Relaxed structures from a DFT study of CH2OH adsorbed on Ru(0001) precovered with 5.9 O per nm²

They can include metastable forms and reference structures, such as a clean host or a free molecule. Learned potentials proposed many of the starting structures, and made any amorphous part.

A slab (CH3O7Ru64), relaxed in rev-vdW-DF2 with the first 32 atoms held:
75
Lattice="10.8425 0 0 -5.4212 9.3898 0 0 0 22.5" pbc="T T F"
Ru 0 1.565 6
Ru 2.711 1.565 6
Ru 5.421 1.565 6
Ru 8.132 1.565 6
Ru -1.355 3.912 6
Ru 1.355 3.912 6
Ru 4.066 3.912 6
Ru 6.777 3.912 6
Ru -2.711 6.26 6
Ru 0 6.26 6
Ru 2.711 6.26 6
Ru 5.421 6.26 6
Ru -4.066 8.607 6
Ru -1.355 8.607 6
Ru 1.355 8.607 6
Ru 4.066 8.607 6
Ru 1.355 0.783 8.138
Ru 4.066 0.783 8.138
Ru 6.777 0.783 8.138
Ru 9.487 0.783 8.138
Ru 0 3.13 8.138
Ru 2.711 3.13 8.138
Ru 5.421 3.13 8.138
Ru 8.132 3.13 8.138
Ru -1.355 5.477 8.138
Ru 1.355 5.477 8.138
Ru 4.066 5.477 8.138
Ru 6.777 5.477 8.138
Ru -2.711 7.825 8.138
Ru 0 7.825 8.138
Ru 2.711 7.825 8.138
Ru 5.421 7.825 8.138
Ru 5.436 1.553 10.248
Ru 2.722 6.251 10.248
Ru 0.006 1.545 10.255
Ru 8.135 1.549 10.254
Ru 2.706 1.559 10.253
Ru -1.355 3.913 10.275
Ru 1.356 3.925 10.293
Ru 4.063 3.942 10.309
Ru 6.779 3.932 10.294
Ru -2.712 6.246 10.274
Ru 5.421 6.249 10.251
Ru 0.01 6.251 10.266
Ru -4.066 8.618 10.304
Ru -1.349 8.625 10.264
Ru 1.357 8.62 10.281
Ru 4.066 8.619 10.315
Ru -1.348 5.427 12.317
Ru -2.668 7.833 12.34
Ru 6.786 0.749 12.425
Ru 9.491 0.743 12.442
Ru 1.341 0.75 12.424
Ru 4.076 0.783 12.37
Ru 0.006 3.228 12.391
Ru 2.713 3.17 12.372
Ru 5.415 3.177 12.364
Ru 8.124 3.223 12.389
Ru 1.297 5.44 12.386
Ru 4.062 5.426 12.444
Ru 6.847 5.437 12.39
Ru -0.065 7.82 12.361
Ru 2.673 7.871 12.38
Ru 5.441 7.876 12.383
O 2.719 1.575 13.618
O 5.427 1.613 13.606
O 8.139 1.636 13.608
O 0.002 1.65 13.612
O 2.621 6.306 13.598
O 5.514 6.302 13.585
C -0.668 7.843 14.408
O -2.143 7.921 14.48
H -2.396 8.818 14.786
H -0.389 6.911 14.917
H -0.239 8.714 14.924

A slab (CH3O7Ru64), relaxed in rev-vdW-DF2 with the first 32 atoms held:
75
Lattice="10.8425 0 0 -5.4212 9.3898 0 0 0 22.5" pbc="T T F"
Ru 0 1.565 6
Ru 2.711 1.565 6
Ru 5.421 1.565 6
Ru 8.132 1.565 6
Ru -1.355 3.912 6
Ru 1.355 3.912 6
Ru 4.066 3.912 6
Ru 6.777 3.912 6
Ru -2.711 6.26 6
Ru 0 6.26 6
Ru 2.711 6.26 6
Ru 5.421 6.26 6
Ru -4.066 8.607 6
Ru -1.355 8.607 6
Ru 1.355 8.607 6
Ru 4.066 8.607 6
Ru 1.355 0.783 8.138
Ru 4.066 0.783 8.138
Ru 6.777 0.783 8.138
Ru 9.487 0.783 8.138
Ru 0 3.13 8.138
Ru 2.711 3.13 8.138
Ru 5.421 3.13 8.138
Ru 8.132 3.13 8.138
Ru -1.355 5.477 8.138
Ru 1.355 5.477 8.138
Ru 4.066 5.477 8.138
Ru 6.777 5.477 8.138
Ru -2.711 7.825 8.138
Ru 0 7.825 8.138
Ru 2.711 7.825 8.138
Ru 5.421 7.825 8.138
Ru -0.003 1.558 10.25
Ru -2.7 6.248 10.244
Ru 2.714 1.537 10.284
Ru 8.138 1.54 10.257
Ru 5.428 1.559 10.257
Ru -1.348 3.93 10.299
Ru 1.34 3.933 10.278
Ru 4.076 3.925 10.264
Ru 6.769 3.936 10.281
Ru 0.008 6.237 10.252
Ru 5.442 6.228 10.29
Ru 2.709 6.253 10.268
Ru -4.054 8.622 10.279
Ru -1.362 8.628 10.285
Ru 1.37 8.627 10.302
Ru 4.056 8.634 10.294
Ru 2.695 3.145 12.288
Ru 5.416 7.836 12.326
Ru 1.442 0.749 12.385
Ru 3.985 0.735 12.395
Ru 6.793 0.737 12.446
Ru 9.445 0.755 12.443
Ru 0.027 3.178 12.365
Ru 5.38 3.175 12.352
Ru 8.132 3.176 12.364
Ru -1.346 5.429 12.442
Ru 1.302 5.433 12.436
Ru 4.124 5.432 12.391
Ru -2.719 7.918 12.363
Ru 0.005 7.87 12.364
Ru 2.726 7.891 12.365
Ru 6.68 5.435 12.484
O 2.748 6.301 13.546
O 0.093 1.578 13.569
O 5.322 1.591 13.58
O -2.732 6.345 13.582
O -0.012 6.357 13.648
O 8.121 1.68 13.657
C 5.638 5.824 14.355
O 5.555 7.272 14.511
H 4.645 5.43 14.64
H 6.445 7.59 14.774
H 6.369 5.398 15.059

A slab (CH3O7Ru64), relaxed in rev-vdW-DF2 with the first 32 atoms held:
75
Lattice="10.8425 0 0 -5.4212 9.3898 0 0 0 22.5" pbc="T T F"
Ru 0 1.565 6
Ru 2.711 1.565 6
Ru 5.421 1.565 6
Ru 8.132 1.565 6
Ru -1.355 3.912 6
Ru 1.355 3.912 6
Ru 4.066 3.912 6
Ru 6.777 3.912 6
Ru -2.711 6.26 6
Ru 0 6.26 6
Ru 2.711 6.26 6
Ru 5.421 6.26 6
Ru -4.066 8.607 6
Ru -1.355 8.607 6
Ru 1.355 8.607 6
Ru 4.066 8.607 6
Ru 1.355 0.783 8.138
Ru 4.066 0.783 8.138
Ru 6.777 0.783 8.138
Ru 9.487 0.783 8.138
Ru 0 3.13 8.138
Ru 2.711 3.13 8.138
Ru 5.421 3.13 8.138
Ru 8.132 3.13 8.138
Ru -1.355 5.477 8.138
Ru 1.355 5.477 8.138
Ru 4.066 5.477 8.138
Ru 6.777 5.477 8.138
Ru -2.711 7.825 8.138
Ru 0 7.825 8.138
Ru 2.711 7.825 8.138
Ru 5.421 7.825 8.138
Ru 2.708 1.557 10.248
Ru 5.43 1.558 10.241
Ru -1.346 3.916 10.237
Ru 2.723 6.246 10.246
Ru 5.412 6.253 10.245
Ru 0.016 1.56 10.261
Ru 8.129 1.558 10.298
Ru 1.34 3.912 10.304
Ru 4.07 3.93 10.315
Ru 6.771 3.922 10.279
Ru -2.704 6.249 10.273
Ru 0.007 6.252 10.261
Ru -4.066 8.617 10.306
Ru -1.347 8.627 10.264
Ru 1.362 8.615 10.277
Ru 4.062 8.603 10.299
Ru -1.352 5.488 12.339
Ru -2.66 7.825 12.343
Ru 1.364 0.746 12.416
Ru 6.862 0.75 12.389
Ru 9.421 0.714 12.391
Ru 4.045 0.792 12.376
Ru -0.007 3.177 12.438
Ru 2.695 3.162 12.381
Ru 5.455 3.167 12.363
Ru 8.093 3.168 12.37
Ru 1.342 5.465 12.367
Ru 6.777 5.473 12.355
Ru -0.074 7.802 12.356
Ru 2.671 7.913 12.4
Ru 5.445 7.866 12.378
Ru 4.06 5.416 12.456
O -0.08 1.497 13.601
O 5.515 1.577 13.571
O -1.439 3.981 13.637
O 2.63 6.322 13.604
O 5.491 6.307 13.608
O 2.713 1.603 13.661
C -0.659 7.857 14.408
O -2.137 7.91 14.482
H -2.404 8.799 14.797
H -0.359 6.942 14.937
H -0.247 8.749 14.9

A slab (CH3O7Ru64), relaxed in rev-vdW-DF2 with the first 32 atoms held:
75
Lattice="10.8425 0 0 -5.4212 9.3898 0 0 0 22.5" pbc="T T F"
Ru 0 1.565 6
Ru 2.711 1.565 6
Ru 5.421 1.565 6
Ru 8.132 1.565 6
Ru -1.355 3.912 6
Ru 1.355 3.912 6
Ru 4.066 3.912 6
Ru 6.777 3.912 6
Ru -2.711 6.26 6
Ru 0 6.26 6
Ru 2.711 6.26 6
Ru 5.421 6.26 6
Ru -4.066 8.607 6
Ru -1.355 8.607 6
Ru 1.355 8.607 6
Ru 4.066 8.607 6
Ru 1.355 0.783 8.138
Ru 4.066 0.783 8.138
Ru 6.777 0.783 8.138
Ru 9.487 0.783 8.138
Ru 0 3.13 8.138
Ru 2.711 3.13 8.138
Ru 5.421 3.13 8.138
Ru 8.132 3.13 8.138
Ru -1.355 5.477 8.138
Ru 1.355 5.477 8.138
Ru 4.066 5.477 8.138
Ru 6.777 5.477 8.138
Ru -2.711 7.825 8.138
Ru 0 7.825 8.138
Ru 2.711 7.825 8.138
Ru 5.421 7.825 8.138
Ru 2.725 1.551 10.243
Ru 2.725 6.247 10.249
Ru -2.712 6.256 10.243
Ru 0.006 1.543 10.291
Ru 5.425 1.549 10.258
Ru 8.131 1.555 10.252
Ru -1.369 3.949 10.28
Ru 1.362 3.923 10.254
Ru 4.062 3.935 10.302
Ru 6.789 3.938 10.304
Ru -0.015 6.242 10.287
Ru 5.415 6.236 10.258
Ru -4.062 8.617 10.29
Ru -1.362 8.63 10.284
Ru 1.36 8.632 10.287
Ru 4.059 8.622 10.294
Ru 0.017 3.163 12.31
Ru 2.696 3.161 12.345
Ru 1.354 5.47 12.33
Ru -0.005 7.855 12.306
Ru 1.289 0.726 12.391
Ru 4.064 0.736 12.446
Ru 6.778 0.733 12.441
Ru 9.567 0.731 12.393
Ru 5.423 3.185 12.374
Ru 8.142 3.153 12.353
Ru 6.779 5.43 12.448
Ru -2.676 7.861 12.359
Ru 2.669 7.859 12.365
Ru 5.419 7.91 12.393
Ru -1.258 5.426 12.506
Ru 4.071 5.423 12.457
O 2.606 1.6 13.596
O 8.239 1.588 13.584
O 5.426 1.651 13.625
O -2.678 6.342 13.605
O 2.623 6.3 13.617
O 5.423 6.356 13.621
O -0.08 3.438 14.474
C -0.764 4.727 14.483
H 0.847 3.546 14.773
H -1.729 4.565 14.981
H -0.16 5.469 15.023

A slab (CH3O7Ru64), relaxed in rev-vdW-DF2 with the first 32 atoms held:
75
Lattice="10.8425 0 0 -5.4212 9.3898 0 0 0 22.5" pbc="T T F"
Ru 0 1.565 6
Ru 2.711 1.565 6
Ru 5.421 1.565 6
Ru 8.132 1.565 6
Ru -1.355 3.912 6
Ru 1.355 3.912 6
Ru 4.066 3.912 6
Ru 6.777 3.912 6
Ru -2.711 6.26 6
Ru 0 6.26 6
Ru 2.711 6.26 6
Ru 5.421 6.26 6
Ru -4.066 8.607 6
Ru -1.355 8.607 6
Ru 1.355 8.607 6
Ru 4.066 8.607 6
Ru 1.355 0.783 8.138
Ru 4.066 0.783 8.138
Ru 6.777 0.783 8.138
Ru 9.487 0.783 8.138
Ru 0 3.13 8.138
Ru 2.711 3.13 8.138
Ru 5.421 3.13 8.138
Ru 8.132 3.13 8.138
Ru -1.355 5.477 8.138
Ru 1.355 5.477 8.138
Ru 4.066 5.477 8.138
Ru 6.777 5.477 8.138
Ru -2.711 7.825 8.138
Ru 0 7.825 8.138
Ru 2.711 7.825 8.138
Ru 5.421 7.825 8.138
Ru -4.059 8.606 10.23
Ru 0.018 1.579 10.289
Ru 2.697 1.59 10.284
Ru 5.443 1.58 10.289
Ru 8.113 1.585 10.297
Ru -1.351 3.894 10.26
Ru 1.358 3.888 10.255
Ru 4.067 3.902 10.267
Ru 6.782 3.888 10.256
Ru -2.709 6.275 10.284
Ru -0.009 6.277 10.284
Ru 2.712 6.275 10.276
Ru 5.427 6.287 10.275
Ru -1.349 8.582 10.286
Ru 1.362 8.605 10.255
Ru 4.086 8.576 10.293
Ru 4.064 0.815 12.302
Ru 9.491 0.801 12.333
Ru 1.375 0.824 12.352
Ru 6.762 0.833 12.366
Ru 0.029 3.087 12.436
Ru 2.687 3.085 12.45
Ru 5.443 3.085 12.441
Ru 8.103 3.094 12.437
Ru 1.349 5.491 12.35
Ru 4.06 5.534 12.352
Ru 6.772 5.506 12.355
Ru -1.36 5.571 12.382
Ru -2.64 7.782 12.39
Ru -0.099 7.779 12.391
Ru 2.756 7.77 12.394
Ru 5.329 7.797 12.491
O 1.301 8.612 13.534
O -1.352 3.967 13.582
O 1.352 3.982 13.65
O 4.07 3.971 13.598
O 6.776 3.987 13.643
O -3.983 8.64 13.579
C 4.317 8.209 14.36
O 9.634 0.267 14.512
H 3.32 7.81 14.629
H -0.331 0.608 14.787
H 5.035 7.792 15.083
